Calculations on a neutral selenium-site vacancy (V_Se) in OSSb2Se (space group C2/m) (30-atom cell) with B1WC yield a theoretical maximum bandgap in the neighbourhood of the Fermi energy of 1.387 eV and a theoretical electronic gap between occupied and empty levels of 1.387 eV.

With GGA-PBEsol, we obtain for the (100) surface of PdAu2Sn6 (space group C2/m) (20.2 Å film) a surface energy σ of 0.75 J/m².

With DFT-LDA, we obtain for the (10-10) surface plane of As2SiTi3Zr3 (space group P-62m) (12.0 Å film) a density of states N(E) averaged over approximately EF ± 0.2 eV of 0.887 states/eV per atom.

Calculations on the (010) surface plane of NbO5V (space group P21/m) (9.2 Å film) with vdW-DF (remark: doubtful: it includes the strain energy of another functional's geometry) yield a surface energy σ of 0.71 J/m².

Calculations on silicon at the aluminum position (Si_Al) (next to 3 Ir, 2 Ni and 3 Rh) in Al3IrNiRh (space group P3m1) (1 in 18) with GGA-PBEsol yield a density of states N(E) averaged over approximately EF ± 0.4 eV of 0.511 states/eV per atom.

With r²SCAN, we obtain for the (10-10) surface plane of CoRh2 (space group P-3m1) (4.6 Å film) a surface energy σ of 2.41 J/m².

With r²SCAN, we obtain for Ru substituting for Ir (next to 6 Ir, 4 Mg and 4 Zr) in MgZr2Ir3 (space group P4/mmm) (1 in 12) a density of states N(E) averaged over approximately EF ± 0.4 eV of 0.450 states/eV per atom.

Calculations on spinel magnesium orthogermanate with mTASK yield a theoretical electronic band gap of 5.50 eV. Measurements on Mg2GeO4 (spinel, Fd-3m) find an optical gap of 5.1 eV (film, spectroscopic ellipsometry).

Calculations on a neutral fluorine-site vacancy (V_F) in Cs2F6Hg (space group Fm-3m) (36-atom cell) with HSE (remark: doubtful: the run may have ended in a false, metastable or unconverged electronic or spin state) yield a density of states N(E) averaged over approximately EF ± 0.4 eV of 0.534 states/eV per atom.

With PET-MAD-S 1.6 (machine-learned potential), we obtain for Al2NY6 (space group Fm-3m) a polycrystalline longitudinal sound velocity of 5.149 km s⁻¹, a S-wave velocity of the polycrystalline material of 2.971 km s⁻¹ and a Debye temperature from elastic wave velocities of 337.3 K.

Calculations on germanium at the carbon position (Ge_C) (site 1 of 2) in C3Hf8N4 (space group C2/m) (1 in 6) with r²SCAN yield an a-axis lattice constant of 9.246 Å, a b of 9.269 Å, a c-axis lattice parameter of 6.521 Å, an average bond length at the dopant site (6 nearest neighbors) of 2.460 Å and a per-atom volume change ΔV/V0 of 4.027 %.

Calculations on a neutral Pd vacancy (site 1 of 5) in CrPd14Te (space group P4/mmm) (32-atom cell) with r²SCAN+rVV10 yield a density of states N(E) averaged over approximately EF ± 0.4 eV of 1.134 states/eV per atom, a spin polarization near the Fermi level of 22.51 % and a maximum local spin moment of 3.505 μB.